We ran r2SCAN with semicore states on an O atom (bonded to 2 Ga and 2 Zn at 1.89 to 2.13 Å) in a-InGaZnO4 (cooling rate 3 K/ps) (undefected host, quenched structure no. 3) (remark: such values missed their lab check; a learned potential made the glass) and found that its nuclear quadrupole coupling constant C_Q of ¹⁷O is 2.47 MHz.